Computed values

Within r²SCAN+D3(BJ), VTaCSe2 (P3m1) (+1.5% biaxial strain in the (11-20) plane, other dimensions held) is found to have a mean nearest-neighbor separation of 2.314 angstrom, a shortest Se nearest-neighbour distance of 2.505 angstrom and a distance from Se to its farthest first-shell neighbor of 2.605 angstrom.
Within DFT-r2SCAN, ScAlN2 (C2/m) (+2% uniaxial strain along [100], other dimensions held) is found to have a mean nearest-neighbor separation of 2.105 angstrom, a shortest Sc nearest-neighbour distance of 2.142 angstrom and a distance from Sc to its farthest first-shell neighbor of 2.273 angstrom.
In2Ti2O7 (C2/m) (-3% biaxial strain in the (001) plane, other dimensions held) was studied in DFT-HSE06, where its mean nearest-neighbor separation equals 1.849 angstrom, its shortest O nearest-neighbour distance equals 1.763 angstrom and its distance from O to its farthest first-shell neighbor equals 1.850 angstrom.
Within DFT-r2SCAN, Ga3In2Bi5 (I-4m2) (+2.4% biaxial strain in the (100) plane, other dimensions held) is found to have a mean nearest-neighbor separation of 2.839 angstrom, a shortest Ga nearest-neighbour distance of 2.807 angstrom and a distance from Ga to its farthest first-shell neighbor of 2.831 angstrom.
Within DFT-r2SCAN, SrAl2Zn2Ga2 (R-3m) (on the lattice of SrMg2Zn2Ga2) is found to have a mean nearest-neighbor separation of 2.744 angstrom and an avg. NN distance at the Al site (10 neighbors) of 2.815 angstrom.
Within r²SCAN+rVV10, MoO3-II (P21/m) (+1.5% uniaxial strain along [001], other dimensions held) is found to have a mean nearest-neighbor separation of 1.755 angstrom, a shortest O nearest-neighbour distance of 1.669 angstrom and a distance from O to its farthest first-shell neighbor of 1.939 angstrom.
Sr2Se3 (I41md) (on the lattice of Ba2Se3) was studied in DFT-r2SCAN, where its mean nearest-neighbor separation equals 2.878 angstrom and its first-shell ⟨d⟩ at the Sr site equals 3.548 angstrom.
VMnGa (I4mm) (on the lattice of VMnAl) was studied in DFT-r2SCAN, where its mean nearest-neighbor separation equals 2.456 angstrom and its avg. NN distance at the Ga site (14 neighbors) equals 2.736 angstrom.